First-principles data

LaNi₂GeN (C2/c), neutral N vacancy (V_N), supercell size: 30 atoms
functional: LDA
near-Fermi-level density of states (DOS, window half-width ≈ 0.4 eV): 0.608 states/eV per atom

beta-HCoO₂
functional: HSE06
remark: doubtful: it includes the strain energy of another functional's geometry
enthalpy of formation: -1.3 eV/atom

Fe₂Co₃Ge (P3̄m1), (101̄0) face, 13.8 Å thick
functional: HISS
calculated energy band gap: 0.0 eV

Ag₂Zn₂TeO₆ (C2/m), (010) face, 9.2 Å thick
functional: r2SCAN+D3(BJ)
conduction band minimum below the vacuum level: 4.0 eV

TaMn₄Al₃ (P4/mmm)
functional: r2SCAN+rVV10
V/N: 14 Å3/atom

Bi₃AsS₃ (P2₁/m), (010) face, 4.1 Å thick
functional: HISS
ionization potential: 5.8 eV

V3CrSe8 (R-3m), Sb substituting for Se (next to 1 Cr and 2 V), 1 in 16
functional: rVV10
remark: doubtful
a-axis length: 6.806 Å
c lattice constant: 19.23 Å
average distance from the dopant site to its 3 nearest neighbors: 2.808 Å
volume change per atom: 1.593 %

Hf2Zr3C2N3 (Cm)
functional: rev-vdW-DF2
near-Fermi-level density of states (DOS, window half-width ≈ 0.4 eV): 0.233 states/eV per atom

Zn₂Cr₃O₈ (C2/m), (100) face, 4.7 Å thick
functional: rMS-RPBEl
electron work function: 5.0 eV

Au2AgIn (I-4m2), (100) surface, 10.2 Å film
functional: LDA (VWN)
remark: doubtful: it includes the strain energy of another functional's geometry
surface formation energy: 1.2 J/m^2

Ti₂V₄W₃ (P3̄m1)
functional: PBEsol
near-Fermi-level density of states (DOS, window half-width ≈ 0.2 eV): 1.407 states/eV per atom
GH: 63.73 GPa
E_Hill: 174.0 GPa
C11: 299.7 GPa
C12: 172.6 GPa
C13: 178.7 GPa

CdMgZn₄Te₆ (Cm)
functional: r2SCAN
calculated energy band gap: 1.6 eV

PoGa2Se4 (I4/m)
functional: LAK
remark: doubtful: it includes the strain energy of another functional's geometry
enthalpy of formation: -0.5 eV/atom

GaAlInN3 (Cc)
functional: r2SCAN
V/N: 12 Å3/atom

Ca₃Pd₂Au, (110)-oriented film, approx. thickness 7 Å, Cu instead of the outermost Au
functional: HSE06
near-Fermi-level density of states (DOS, window half-width ≈ 0.2 eV): 0.273 states/eV per atom

Sn₄S₅SeTe₂ (Pm), Br atom occupying a S lattice site (Br_S) (site 5 of 5), site fraction 1/10
functional: LDA
remark: doubtful: it includes the strain energy of another functional's geometry
energy of substitution: -0.4 eV

ZrCuGaGe (P4/nmm)
functional: PBEsol
near-Fermi-level density of states (DOS, window half-width ≈ 0.4 eV): 0.470 states/eV per atom

Mg₂LaZn₄ (I4/mmm)
functional: r2SCAN+SOC
calculated energy band gap: 0.0 eV

Ni₂Ag₂In₅Bi (P3m1), Ga atom occupying an In lattice site (Ga_In) (6-fold site), site fraction 1/15
functional: PBEsol
energy of substitution: -0.2 eV

Zr₂ZnAl, (100)-oriented film, approximately 11 Å in thickness, {110}-oriented with respect to the parent tetragonal axes
functional: HSE06
electron work function: 3.9 eV

NbRh₈ (I4/mmm), (001) face, 5.7 Å thick
functional: HSE06
electron work function: 4.7 eV

CdZn₅S₅Se (Cm)
functional: AM05
calculated maximum bandgap in the neighbourhood of the Fermi energy: 1.560 eV
calculated HOMO-LUMO gap: 1.560 eV

RbCl₂F (P4/mmm), neutral Cl vacancy (V_Cl), supercell size: 32 atoms
functional: HSE06
remark: doubtful: two programs disagree under PBEsol
largest local magnetic moment (spin contribution): 0.540 μB

CsAuF6 (R-3m), (11-20) surface, 8.1 Å film
functional: HSE12
conduction band minimum below the vacuum level: 5.7 eV